- CuHf(1 1 0) surface (Pm-3m), slab thickness = 11.3 Å: DFT (PBE) (remark: doubtful: it includes the strain energy of another functional's geometry) E_surf 1.8 J m⁻²
- D03 Mn3Si: r2SCAN meta-GGA (remark: doubtful) density of states within about 0.4 eV of the Fermi energy 0.614 states/eV per atom, spin polarisation in the vicinity of the Fermi level -39.59 %
- β-Li2SO4(1 0 0) surface, slab thickness = 8.1 Å: DFT-LDA electron affinity 1.5 eV
- Co2RhRu2 (R3m): DFT (PBEsol) formation energy 0.2 eV per atom
- TiO2(B): r2SCAN meta-GGA formation energy -3.4 eV per atom [expt.: TiO2 (phase not stated): formation enthalpy = -218 kcal/mol, or -3.151 eV/atom (291 K, crystalline)]
- CoSi2, (110) slab, around 10 angstroms thick, outermost cobalt swapped out for molybdenum: DFT (PBE) density of states within about 0.2 eV of the Fermi energy 0.521 states/eV per atom
- BiInIr(1 1 0) surface (F-43m), slab thickness = 9.1 Å: PW91 electron work function 4.3 eV
- CuAuSb (Pmm2), neutral gold-on-copper antisite (Au_Cu) (12-fold site), periodic cell with 24 atoms: r2SCAN meta-GGA density of states within about 0.4 eV of the Fermi energy 0.317 states/eV per atom